Computed values

r²SCAN predicts that N diffusion along the coincidence interface of Ir(111) with N-terminated WC-type TaN(0001) (lattices matched 16:13 by surface cells, in-plane rotation 13.9°, TaN lattice strained to fit by 2.7% and 2.7%) (remark: this method missed its lab check; an idealized interface) has an energy of the substitutional N above the most stable state of N there of 0.48 eV.

GGA-PBEsol predicts that N diffusion along the coincidence interface of Mo(110) with N-terminated WC-type TaN(0001) (lattices matched 15:14 by surface cells, in-plane rotation 0.4°, TaN lattice strained to fit by 1.4% and -0.7%) (remark: the same calculation in r2SCAN missed its lab check; an idealized interface) has an energy of the substitutional N above the most stable state of N there of 1.57 eV and an energy of the interstitial N above the most stable state of N there of 0.00 eV.